| formula | space group | theory | result |
|---|---|---|---|
| C4H9Br2NO2 | P212121 | r2SCAN+rVV10 | nearest neighbours (H–N) 1.04 Å; nearest neighbours (C–H) 1.09 Å; nearest neighbours (C–O) 1.21 Å; nearest neighbours (C–Br) 1.96 Å; nearest neighbours (H–Br) 2.20 Å |
| MnSrRbCl5 | C2/c, #15 | r2SCAN+U+rVV10 | electron effective mass 0.46 m_e |